Computed values

| Crystal | Space group | Case | Method | Remark | Result |
|---|---|---|---|---|---|
| InGa3Te4 | P3m1 | neutral Ga vacancy (site 2 of 3), 32-atom cell, from the pure elements | PET-OMat-S+D3(BJ) (machine-learned potential) | - | E_f 1.8 eV |
| Cs2Te3 | Cc | neutral Te vacancy (7-fold site), 30-atom cell | DFT (r2SCAN) | - | calculated largest gap near EF 0.611 eV; calculated energy separation between the highest filled and lowest empty states 0.611 eV |
| ZnAs | Pbca | (010) surface, 7.3 Å film | HSE06@PBE | - | electron affinity 3.7 eV |
| AsP2N5 | #8 | - | SevenNet-0 (machine-learned potential) | - | modulus of rigidity (Hill average) 81.02 GPa; Young's modulus E in the Hill approximation 191.9 GPa; frequency of the highest optical mode at Γ in the computed cell 1077 1/cm; excess enthalpy over a mechanical mixture of Imm2 P3N5 and Imm2 As3N5 3.576 meV per atom; Poisson's ratio (Voigt–Reuss–Hill average) 0.184; polycrystalline longitudinal sound velocity 7.103 km/s |
| NiCo2Fe3 | #123 | (110) surface plane, t_film = 6.0 Å | DFT-PBEsol | - | calculated band gap 0.0 eV |
| Pb2MoZrHf2 | #71 | - | DFT-PBEsol | - | lattice parameter along the a axis 3.727 Å; b-axis length 4.619 Å; c-axis lattice parameter 15.12 Å; density ρ 12.23 g cm⁻³; mean distance to the closest neighbouring atom 2.933 Å; closest atom–atom distance 2.897 Å |
| silicon(IV) oxide | #5 | neutral point defect V_O (site 3 of 5), 24-atom supercell | DFT-PBEsol | - | average outward breathing displacement of the defect's nearest neighbours -0.213 Å; maximum change in position of a host atom 0.399 Å |
| Cd2SeTe | P4/nmm | (100) surface, 6.3 Å film | DFT-PBEsol | doubtful | mean density of states in a window of roughly ±0.2 eV centred on EF 0.365 states/eV per atom |